First-principles data

At the VASP (PBEsol, Makov-Payne) level, threefold-coordinated oxygen vacancy adjacent to Si and Sr in polar HfO2 at Δμ(O) = −3 eV shows a relaxation energy of the first electron of 1.48 eV, an optical depth of the first electron of 2.58 eV, a correlation energy U of -0.554 eV and a binding energy of 2.32 eV.